Computed values

Within r2SCAN+rVV10, fcc Pt(100)/rock-salt LiH(100) (remark: this method failed a lab check: work of separation) is found to have an interface separation energy of 3.09 J/m2.